Q: What does r²SCAN give for Ge diffusion along the (10$\bar{1}$1)[1$\bar{2}$10] symmetric tilt grain boundary in hcp Ru (remark: this method missed its lab check)?
A: The segregation energy from its most stable site in bulk Ru (negative if bound) is -0.71 eV.